Computed values

We ran HSE06 on F3 O1 Ru1 (P212121) and found that its calculated minimum direct energy gap is 2.40 eV.
We ran r2SCAN+U on Cu1 O5 Os1 Tl1 (C2/c) and found that its occupation n_6s per Tl atom is 1.5, its band center ε_6s − E_F of occupied Tl states is -3.77 eV, its occupation n_6p per Tl atom is 0.6, its band center ε_6p − E_F of occupied Tl states is -4.17 eV, its occupation n_3d per Cu atom is 9.4 and its band center ε_3d − E_F of occupied Cu states is -2.90 eV.